{"formula": "CaH4CdO4", "sg": "P2/m, no. 10", "xc": "SevenNet-0+D3(BJ) (machine-learned potential)", "lowest ω_opt(Γ) (< 0 if imaginary) [cm^-1]": 88.76}